{"compound": "a-Si3N4 slab terminated by NH2 (4.3 nm⁻²) and NH (4.3 nm⁻²)", "system": "reaction [C5H7O2]* + MoCl5 → Cl* + [C5H7O2]MoCl4 at a full inhibitor layer of acetylacetone (enol) (bound by Hacac + NH2* → C5H7O2* + NH3; 3.4 per nm²), less one molecule per cell,, 1.16 nm² surface unit cell", "method": "optB88-vdW//r2SCAN+rVV10", "remark": "not checked against measurements; its edge-sharing tetrahedra may be unusually reactive; one patch of a glass that a learned potential made; the slab has a lower form", "transition-state energy referenced to the reactants at infinite separation [eV]": 1.56, "activation barrier relative to the adsorbed state [eV]": 3.15, "reaction energy to the adsorbed products, relative to the separated reactants [eV]": -0.41, "reaction energy to the fully separated products, referenced to the separated reactants [eV]": -0.58}
{"compound": "amorphous SiO2 with 4.1 OH per 100 Å² of surface", "system": "reaction O-[C3H9Si]* + MoF6 → O-MoF5* + [C3H9Si]F at a full inhibitor layer of (dimethylamino)trimethylsilane (bound by SiMe3(NMe2) + H* → SiC3H9* + C2H7N; 2.8 per nm²), less one molecule per cell,, 1.45 nm² surface unit cell", "method": "optB88-vdW//r2SCAN+rVV10", "remark": "not checked against measurements; an unconfirmed saddle; one patch of a glass that a learned potential made; the slab has a lower form", "transition-state energy referenced to the reactants at infinite separation [eV]": 1.13, "activation barrier relative to the adsorbed state [eV]": 1.65}
{"compound": "bare TiN(100) slab", "system": "reaction [C4H9O3P]H* + Ru(EtCp)(dmpd) → [C4H9O3P]Ru(EtCp)* + Hdmpd (Ru(EtCp)(dmpd) = (2,4-dimethylpentadienyl)(ethylcyclopentadienyl)ruthenium) at a full inhibitor layer of butylphosphonic acid (bound by BuPO3H2 → PC4H10O3* + ½ H2; 5.6 per nm²), 1.78 nm² surface unit cell", "method": "r2SCAN+rVV10", "remark": "not checked against measurements; from a constrained structure, not a true saddle", "transition-state energy referenced to the reactants at infinite separation [eV]": 8.29}
{"compound": "pristine W(110)", "system": "reaction Mo(MeCp)(CO)2(NO) → Mo(MeCp)(CO)(NO)* + CO* (Mo(MeCp)(CO)2(NO) = dicarbonyl(methylcyclopentadienyl)(nitrosyl)molybdenum), 1.13 nm² surface unit cell", "method": "RPBE//r2SCAN+rVV10", "remark": "r2SCAN+rVV10 missed its lab check on barriers", "transition-state energy referenced to the reactants at infinite separation [eV]": -3.15}
{"compound": "pristine Mo(110)", "system": "reaction Mo(PhEt)2 → C16H19Mo* + H* (by C-H scission; Mo(PhEt)2 = bis(ethylbenzene)molybdenum) at a full inhibitor layer of trimethoxy(propyl)silane (bound by Si(nPr)(OMe)3 → SiC5H13O2* + CH2O* + ½ H2; 2.0 per nm²), 1.54 nm² surface unit cell", "method": "r2SCAN+rVV10", "remark": "not checked against measurements; an unconfirmed saddle", "transition-state energy referenced to the reactants at infinite separation [eV]": 0.42, "activation barrier relative to the adsorbed state [eV]": 1.27, "ΔETS = ETS(with inhibitor) − ETS(without inhibitor), best site on each surface [eV]": 3.95}
{"compound": "amorphous HfO2 with 6.7 OH per nm²", "system": "reaction MoCl5 → MoCl4* + Cl* at a full inhibitor layer of acetic acid (bound by AcOH + OH* → C2H3O2* + H2O; 6.7 per nm²), 1.19 nm² cell", "method": "optB88-vdW//r2SCAN+rVV10", "remark": "not checked against measurements; from a constrained structure, not a true saddle; one patch of a glass that a learned potential made", "transition-state energy referenced to the reactants at infinite separation [eV]": 3.59, "activation barrier relative to the adsorbed state [eV]": 4.97, "ΔETS = ETS(with inhibitor) − ETS(without inhibitor), best site on each surface [eV]": 5.95}
{"compound": "pristine Ru(0001)", "system": "reaction Ru(chd)(CO)3 → Ru(chd)(CO)2* + CO* (Ru(chd)(CO)3 = tricarbonyl(1,3-cyclohexadiene)ruthenium) at a full inhibitor layer of ethanol (bound by EtOH → C2H5O* + ½ H2; 5.7 per nm²), 1.57 nm² surface unit cell", "method": "r2SCAN+rVV10", "remark": "not checked against measurements; the inhibitors move aside, over an unknown barrier; the top may be a constrained point on the way into the layer", "transition-state energy referenced to the reactants at infinite separation [eV]": 0.23, "ΔETS = ETS(with inhibitor) − ETS(without inhibitor), best site on each surface [eV]": 4.29}
{"compound": "amorphous Al2O3 with 7.2 OH per 100 Å² of surface", "system": "reaction [C4H9O3P]H* + MoCl5 → [C4H9O3P]MoCl4* + HCl at a full inhibitor layer of butylphosphonic acid (bound by BuPO3H2 + OH* → PC4H10O3* + H2O; 5.4 per nm²), 1.11 nm² surface unit cell", "method": "optB88-vdW//r2SCAN+rVV10", "remark": "not checked against measurements; from a constrained structure, not a true saddle; one patch of a glass that a learned potential made; the reference layer relaxed to a lower form; the slab has a lower form; the true top may be higher", "transition-state energy referenced to the reactants at infinite separation [eV]": 0.90, "activation barrier relative to the adsorbed state [eV]": 1.59}
{"compound": "bare Cu(111)", "system": "reaction HfCp(NMe2)3 → C11H22HfN3* + H* (by C-H scission; HfCp(NMe2)3 = (cyclopentadienyl)tris(dimethylamido)hafnium) at a full inhibitor layer of acetic acid (bound by AcOH → C2H3O2* + ½ H2; 6.7 per nm²), 1.48 nm² cell", "method": "r2SCAN+rVV10", "remark": "not checked against measurements; the inhibitors move aside, over an unknown barrier", "transition-state energy referenced to the reactants at infinite separation [eV]": 1.72, "activation barrier relative to the adsorbed state [eV]": 2.28, "ΔETS = ETS(with inhibitor) − ETS(without inhibitor), best site on each surface [eV]": 2.36}
{"compound": "hydrogenated amorphous silicon carbonitride (SiCN:H) with 21% H (modelled as Si46N32C26H28)", "system": "reaction Si-N + H2O → Si-OH + H-N of one molecule with one Si-N bond, at one 1.79 Å bond picked as typical, with the attacked Si bonded to 3 N and 1 C, and the leaving N to 3 Si at angles of 116° and 120° to the bond", "method": "PBE0-D3(BJ) on r2SCAN+rVV10 geometries", "remark": "barely checked against measurements; the glass is a bond-switching model; this glass's gap and easiest reactions may be those of defects; probably about 0.2 eV too low, to judge by coupled cluster on molecules; the attacked bond doesn't fully break; a higher saddle may lie on the way", "relative TS energy ΔETS (w.r.t. the gas-phase reactant and guest-free glass) [eV]": 1.41, "energy barrier relative to the most stable pre-reaction complex at the bond [eV]": 1.96}